## Sb2Se2Te, sheet, +0.75% uniaxial strain in its plane, at right angles to a shortest lattice vector
r²SCAN results
conduction band minimum below the vacuum level: 4.7 eV